Computed values

Cu2CdGeS4 [I-42m]
functional: r²SCAN
heat of formation: -0.5 eV per atom

CdZn₃Te₄ [I-42m]
functional: HSE06+D3
heat of formation: -0.5 eV per atom

Fe₃Pd₈ [C2/m]
functional: r²SCAN
heat of formation: -0.2 eV per atom

Ta₃Fe₈Ga [P3m1]
functional: r²SCAN
heat of formation: -0.1 eV per atom